1. Fe₂O₃ (diiron trioxide) (P4₁22, tetragonal): r2SCAN+U bulk modulus 173 GPa; vs experiment: Fe2O3 (hematite, R-3c): bulk modulus 207 GPa
2. Sr₄ZnO₅ (Pca2₁, orthorhombic): PET-MAD, harmonic, on a structure that the potential relaxed and DFT didn't lowest optical phonon at Γ (negative if imaginary) by a learned potential 22 cm⁻¹, highest phonon at Γ without the LO shift by a learned potential 610 cm⁻¹, lowest phonon among the waves that double the cell (negative if imaginary) by a learned potential 11 cm⁻¹, most imaginary phonon (negative, or 0 if there is none) by a learned potential 0 cm⁻¹, top of the phonon spectrum by a learned potential 610 cm⁻¹, mean phonon frequency by a learned potential 238 cm⁻¹